B1-phase Al0.75Sc0.25N with Zn occupying 8.33% and Hf occupying 8.33% of cation sites (0 GPa, Al28Sc12Hf4Zn4N48 quasirandom supercell, single configuration) was studied in r²SCAN+rVV10, where its effective coordination of Hf atoms equals 5.9, its mean Hf bond length equals 2.154 Å, its effective coordination of N atoms equals 5.7 and its mean N bond length equals 2.106 Å.